H₃PO₄ attack on Ga(OH)₂(H₂O)–OSn(OH)₃ with rupture of the Ga–O bond in aqueous solution (molecular model of indium, gallium, zinc or tin oxides such as IGZO or ITO), 3 additional explicit water molecules, 1 M etchant, pathway in which the metal first binds the incoming group by ωB97M-V/SMD//B3LYP-D4 (remark: this method missed its lab check; rough, as its top isn't a saddle; the metal has fewer neighbors than in many solids, so may react far more easily than its film; the metal may hold too few waters; ωB97M-V's barriers on metals are below measured ones; forms with a further bridge, which can be much lower, were left out) -> overall free-energy barrier ΔG‡ (25 °C, largest climb from the reactants or any earlier minimum) 42.5 kJ/mol, base-10 logarithm of the per-bond Eyring rate in s⁻¹ at 25 °C and an etchant concentration of 1 mol L⁻¹ 5.3
amorphous InGaZnO4 of low density (5.53 g/cm³), nearest metal to an H on metal at an O vacancy holding one H (charge -1; with two electrons trapped on metals) by LAK ΔSCF on r²SCAN geometries (remark: not checked against measurements; a learned potential made the glass; without the cell's charged background, about 0.2 eV higher per unit of positive charge; some sites may ionize in a larger cell; some sites aren't minima in HSE06; some sites include a lasting rearrangement of the glass; most sites are probably less stable than at charge +1) -> mean shift in Ga 2p core-electron binding energy (ΔCEBE) across 14 sites where the atom is gallium, measured from that element's average in the defect-free film -0.02 eV, Ga 2p binding energy minus its mean value in the defect-free film (minimum over 14 Ga sites) -0.47 eV, maximum ΔE_B(Ga 2p) over 14 Ga-occupied sites, referenced to the mean for Ga in the defect-free film 0.84 eV
4H-SiC, pair made of an aluminum-for-silicon substitution and the carbon self-interstitial, 4H polytype, charge 0, spin 1/2, on the quasi-cubic site of Si, about Cs symmetry, nucleus: Al with 5 C at 1.94 to 2.17 Å, part of the defect, 2.17 Å from the atom with the most spin by HSE06 (remark: the isotropic part lacks core polarization) -> smallest-magnitude principal component of A(²⁷Al) -5.73 MHz, intermediate-magnitude principal component of A(²⁷Al) -6.03 MHz, ²⁷Al principal hyperfine constant A_ii (largest in magnitude) -6.83 MHz
WCl6 adsorbed on bare RuAl(110), coverage 1.00 per nm², reacted: split into WCl4 (on Al and Ru) and 2 × Cl (on Al and Ru), 2 W-Cl bonds opened by rev-vdW-DF2 (remark: the same calculation in r2SCAN+rVV10 missed its lab check; other products may be lower) -> energy of reactive adsorption from the gas phase, negative for exothermic adsorption -5.71 eV
single Mn atom on free-standing graphene with a 3-atom vacancy cluster (trivacancy) by r²SCAN+rVV10 (remark: not checked against measurements; the atom falls into the opening, which then holds it; leaving the opening costs more) -> ΔE‡ for passage through the sheet, relative to the landing site 0.00 eV
ZnCl₂ (bulk) in Pna21, etch reaction ZnCl2(s) + THF(g) → ZnCl2(THF)(g) by ωB97M-V//r²SCAN+rVV10 (remark: only r2SCAN+rVV10 has a lab check's verdict) -> ΔE_overall per atom removed 0.73 eV
Si(001)-(2×1) with SB steps having rebonded edges and H passivation away from the reaction site, reaction SiH3* + H* → SiH2* + H2(g) (elimination from an adsorbed fragment; the group's H leaves with the other site's H) at two neighbouring rebonded atoms at a step's foot (Si-SiH3 and Si-H), 4.73 nm² simulation cell by rev-vdW-DF2//r²SCAN+rVV10 (remark: not checked against measurements) -> ΔE to the non-interacting products (reaction energy) 1.10 eV, energy change of reaction up to the adsorbed products 1.04 eV, energy needed to release the adsorbed product into the gas phase 0.07 eV
SiO2 on relaxed Si0.25Ge0.75(001), O atom (bonded to 2 Si at 1.61 to 1.62 Å with an angle of 160°; at the interface) in a stack by PBEsol ΔSCF on HSE06 geometries (remark: atoms' shifts narrowly missed their lab check; one small model of the interface; the alloy is an ordered stand-in) -> O 1s BE shift (reference: mean peak position inside the amorphous SiO₂ film) -1.12 eV, initial-state O 1s core-level shift with respect to the average line position inside the a-SiO₂ -0.01 eV, final-state (relaxation) component of the O 1s chemical shift referenced to the mean peak position inside the amorphous SiO₂ -1.11 eV
an adlayer of atomic F on Si-terminated PtSi(011) (axes b < a < c), 1.58 nm² cell by optB88-vdW//rev-vdW-DF2 (remark: not checked against measurements; the surface itself rearranges; lies above a mixture of thinner and denser layers in rev-vdW-DF2; may be far too high, as forms that rebuild the surface were set aside) -> E_form per adsorbate (mean, 7.6 nm⁻², F₂(g) reference) -4.15 eV
WSe₂ multilayer with 3 layers ordered AbA, CaC, AbA from bottom to top, site order bottom to top, uppercase = anion, symmetric double-gate doping, T_el = 300 K, fixed ions, ΔV = V_vac(top) − V_vac(bottom), each extrapolated to the midplane of the outermost atoms by rev-vdW-DF2 (remark: the same calculation in r2SCAN+rVV10 missed its lab check) -> potential jump when doped with 3×10¹³ e⁻/cm² 0.0 mV
amorphous TiO₂ with 4.1 OH/nm², reaction O-H* + Hf(NMe2)4 → O-Hf(NMe2)3* + HNMe2 (Hf(NMe2)4 = tetrakis(dimethylamido)hafnium) at a full inhibitor layer of aniline (bound by aniline + OH* → C6H6N* + H2O; 2.7 per nm²), less one molecule per cell,, surface cell area 1.46 nm², p = 10 Pa by transition-state theory on HSE06-D3(BJ)//r²SCAN+rVV10 (remark: not checked against measurements; from a constrained structure, not a true saddle; one patch of a glass that a learned potential made; with estimated vibrations) -> Arrhenius activation energy of the surface reaction starting from the adsorbed state at 250 °C 0.65 eV, common logarithm of the forward reaction rate coefficient (per second, from the adsorbed state) at 250 °C 6.9, log10 of the reverse rate constant in s⁻¹ at 250 °C -1.1, log10 of the probability of reaction per gas-surface collision at 250 °C 0.0
SiCl2SiCl3 adsorbed on Ni/Si-terminated NiSi(111) by rev-vdW-DF2 -> d_min(Si_ads-Si_surf) 2.35 angstrom, longest Cl-Si bond length in the adsorbate 2.08 angstrom, length of the Si–Si bond in the adsorbed state 2.36 angstrom